Formula; Case; Theory; Remark; Result
O_i near the interfaces of the HfO₂/SiO₂/Si(001) stack; 0.9 Å into the amorphous HfO2 from interface 2, the first interface of SiO2 with HfO2, bonded to 1 Hf + 1 O + 1 Si at charge 0, bonded to 1 Hf + 2 Si at charge -2; r2SCAN; "one site in one model; one charge is only metastable; includes a wider rearrangement of the stack; the defect moves or rebonds away from this site; not converged with the cell's size; its depth differs with its charge; the same calculation in HSE06 missed its lab check"; "defect level (0/-1) above EV of silicon -0.84 eV; defect level (0/-2) above EV of silicon -1.37 eV; defect level (-1/-2) above EV of silicon -1.91 eV"
interstitial oxygen near the interface between SiO₂ and Si(110); 3.2 Å into the amorphous SiO2 from interface 1, bonded to 2 Si at charge 0, bonded to 1 H + 1 Si at charge -2; TASK; "one site in one model; one charge is only metastable; its rebonding leaves an atom further out short of a bond; the same calculation in HSE06 missed its lab check"; defect level (0/-1) above EV of silicon 1.38 eV